Calculated properties

At the HSE level, magnesium incorporated on the silicon sublattice neighboring arsenic incorporated on the silicon sublattice in 4H-SiC in P6₃mc (4H polytype, charge +1, spin 1, on the hexagonal site of Si and the quasi-cubic site of Si, about Cs symmetry, nucleus: Si with 4 C at 1.85 to 1.88 Å, 1.85 Å from the atom with the most spin, mean of 2 alike) (remark: the isotropic part lacks core polarization) shows an isotropic hyperfine constant a(²⁹Si) of 14.4 MHz and a ²⁹Si anisotropic hyperfine parameter b (with A∥ = a + 2b) of -0.40 MHz.

According to r2SCAN on HSE06 geometries, a substitutional indium atom neighboring a substitutional gold atom in diamond cubic Si (charge -1, spin 1/2, about Cs symmetry, nucleus: Si with 4 Si at 2.32 to 2.36 Å, 4.7 Å from the atom with the most spin, mean of 2 alike) (remark: the isotropic part lacks core polarization) has an isotropic hyperfine constant a(²⁹Si) of -16.6 MHz and a ²⁹Si anisotropic hyperfine parameter b (with A∥ = a + 2b) of -2.67 MHz.